Computed values

* one H atom captured in an O vacancy in a-InGaZnO_x (In:Ga:Zn = 5:1:6), mean over 3 sites with 1 In + 1 Ga + 1 Zn around the site: HSE06 (remark: a learned potential made the glass; not checked against measurements; leaves out levels buried in the valence band; some of its traps are shallow in r2SCAN, and may ionise in a larger cell) position of the filled Kohn-Sham defect state relative to the CBM, q = -1 -0.59 eV
* H_O in a-InGaO (In:Ga = 1:2), average of 5 sites, each surrounded by 1 In + 2 Ga: HSE06 (remark: a learned potential made the glass; not checked against measurements; leaves out levels buried in the valence band; some of its traps are shallow in r2SCAN, and may ionise in a larger cell) position of the filled Kohn-Sham defect state relative to the CBM, q = -1 -1.19 eV